First-principles data

- AuCuIn4 [P4/mmm]: DFT (PBEsol) min. optical phonon freq. at Γ (imag. as negative) 67.27 1/cm
- Zr2S3Se [Pm]: vdW-DF3-opt1 compression modulus 37 GPa